Calculated properties

A neutral missing Sn atom (V_{Sn}) (site 1 of 2) in AuSn2Sb [R3m] (28-atom cell, from the pure elements) was studied in SevenNet-l3i5 (machine-learned potential), where its formation energy equals 0.45 eV. Al2Ga2PAs2Sb [P1] was studied in PET-OMat-S (machine-learned potential), where its volume equals 24.4 Å³/atom. A 2D sheet of Sn2Pt2SSe7 [Cm] (2 layers) was studied in rVV10 (remark: doubtful), where its mean electron effective mass equals 0.78 m_e. Within r2SCAN, Co3Ni5Ge8 [Pm] is found to have a lattice constant a of 7.883 Å, a lattice constant b of 3.393 Å and a lattice constant c of 7.887 Å. Within r2SCAN, the In3GaPAs3(010) surface [Cm] (10.5 Å film) is found to have an electron affinity of 4.01 eV. A Zn atom occupying a S lattice site (Zn_{S}) (3-fold site) in Sb2AsS2 [C2/m] (12.5% Zn) was studied in rVV10, where its density of states within about 0.4 eV of the Fermi level equals 0.141 states/eV per atom. the Fe2Al(110) surface [I4_1/amd] (3.8 Å film) was studied in PBEsol, where its work function equals 4.19 eV. A P atom occupying a Ge lattice site (P_{Ge}) (site 4 of 5) in SnGe9 [Cm] (1 in 27) was studied in r2SCAN, where its density of states within about 0.4 eV of the Fermi level equals 0.175 states/eV per atom. Within r2SCAN, a Sn atom occupying a Si lattice site (Sn_{Si}) in Y5Si3 [P6_3/mcm] (1 in 12) is found to have a substitution energy of -0.03 eV. The (001) surface of Pd2Ni [I4/mmm] (5.4 Å film) was studied in HSE06 (remark: doubtful: the cells may be in different spin or electronic states, so their differences needn't come from the stated change), where its density of states within about 0.2 eV of the Fermi level equals 0.301 states/eV per atom, its spin polarisation near the Fermi level equals -17.88 % and its largest spin moment on one atom equals 1.456 μB. A 2D sheet of InPbClI2 [Cmcm] (1 layer) was studied in r²SCAN+rVV10, where its calculated band gap equals 2.43 eV. A neutral missing N atom (V_{N}) (site 5 of 6) in GaAl5N6 [Amm2] (48-atom cell) was studied in r2SCAN, where its net spin moment of the cell equals 1 μB and its largest spin moment on one atom equals 0.051 μB. Within r2SCAN, the (010) surface of SrSb2 [P21/m] (6.5 Å film) is found to have a surface energy of 0.63 J/m2. Within PET-OMat-S (machine-learned potential), the (10-10) surface of FeAl6Ge2 [P-62m] (17.5 Å film) is found to have a surface energy of 0.62 J/m2. Within r²SCAN+rVV10, a neutral missing Sn atom (V_{Sn}) in Ti6PdSn [Pm-3] (32-atom cell, from the pure elements) is found to have a formation energy of 4.30 eV. stibnite (antimony sulfide) was studied in MS1, where its calculated widest gap near the Fermi level equals 1.412 eV and its calculated gap between filled and empty levels equals 1.412 eV. When it is measured, the band gap is 1.78 eV (direct).